| formula | symmetry | functional | E_f [eV/atom] |
|---|---|---|---|
| monoclinic CuPO3F·2H2O | P21/c, No. 14 | r2SCAN+rVV10 | -1.6 |
| SrIn2PaCl8 | Pmmm | r2SCAN+rVV10 | -2.0 |
| orthorhombic Ho2Co2Al | Immm, No. 71 | r2SCAN meta-GGA | -0.3 |
| monoclinic CrVSe3 | P21/m, No. 11 | r2SCAN meta-GGA | -0.9 |
| trigonal LaBiSnO6 | P-31c, No. 163 | r2SCAN meta-GGA | -2.1 |
| Bi2CuRhO6 | P21/c | r2SCAN+U | -1.1 |
| rhombohedral LaAgSeS | R-3m, No. 166 | r2SCAN+rVV10 | -1.6 |
| monoclinic Li2V18O39 | C2/m, No. 12 | r2SCAN+U | -2.4 |
| Mn5(SO3)2(SO4)(OH)4·2H2O | P21/m | r2SCAN+U | -1.6 |
| NbV3Se2S6 | Pmm2 | r2SCAN+rVV10 | -1.0 |
| La8AuSn2 | C2/m | r2SCAN meta-GGA | -0.5 |
| RbMg2Cd2Sb3 | Pmmm | r2SCAN+rVV10 | -0.4 |
| hexagonal SrPdSn | P-62m, No. 189 | r2SCAN meta-GGA | -0.8 |
| monoclinic Y3Ga8 | C2/m, No. 12 | r2SCAN meta-GGA | -0.6 |
| Fe4Ni5Pt | C2/m | r2SCAN meta-GGA | -0.2 |
| tetragonal Rb2NaPdF6 | I4/mmm, No. 139 | r2SCAN meta-GGA | -2.5 |
| orthorhombic Ca3Zn6Ge5 | Pmmn, No. 59 | r2SCAN meta-GGA | -0.4 |
| tetragonal Ti4Mn3Au | P4/mmm, No. 123 | r2SCAN meta-GGA | -0.2 |
| tetragonal Ti4PdZn | P4/mmm, No. 123 | r2SCAN meta-GGA | -0.3 |
| tetragonal Sr2CaGeO | P4/mmm, No. 123 | r2SCAN meta-GGA | -1.6 |
| orthorhombic TaNiAl | Imma, No. 74 | r2SCAN meta-GGA | -0.5 |
| orthorhombic SrAg5Ga7 | Imm2, No. 44 | r2SCAN meta-GGA | -0.1 |
| orthorhombic K2LiTlSb2 | Ibam, No. 72 | r2SCAN+rVV10 | -0.5 |
| orthorhombic Y(SeO3)Br | Pnma, No. 62 | r2SCAN meta-GGA | -2.1 |
| monoclinic C19H16ClNO3 | P21, No. 4 | r2SCAN+rVV10 | -0.1 |
| triclinic C18H30Ag6N4O18S2 | P-1, No. 2 | r2SCAN+rVV10 | -0.5 |
| ReB2-type RuB2 | P63/mmc | r2SCAN meta-GGA | -0.3 |
| monoclinic Cs2MnI2Cl2 | C2/m, No. 12 | r2SCAN+U+rVV10 | -1.7 |
| Mg2FeB6 | Pbam | r2SCAN meta-GGA | -0.2 |
| tetragonal YPd5Ga | P4/mmm, No. 123 | r2SCAN meta-GGA | -0.7 |
| rhombohedral Zr3Co8Al | R3m, No. 160 | r2SCAN meta-GGA | -0.2 |
| trigonal LiNiAmF6 | P-31c, No. 163 | r2SCAN+U | -3.2 |